CH₃_S defect in free-standing single-layer 2H-MoS₂ by r2SCAN+rVV10 (remark: the same atoms are lower as another defect; not checked against measurements) -> formation energy when neutral (from graphite, H2 gas and α-S) 2.97 eV
vanadium on W's site beside O on Se's site in free-standing monolayer 2H-WSe2 by r2SCAN+rVV10 (remark: a lower bound, as the guest's own compounds aren't counted; not checked against measurements) -> formation energy in the neutral charge state (W-rich, bcc V and O₂ gas as the V and O reservoirs) -3.01 eV, formation energy in the neutral charge state (Se-rich, bcc V and O₂ gas as the V and O reservoirs) -3.82 eV
intralayer interstitial B in free-standing monolayer WS₂ (2H phase) by HSE06 (remark: the same atoms are lower as another defect; not checked against measurements) -> ΔH_f for q = 0 with α-B as the reservoir 4.28 eV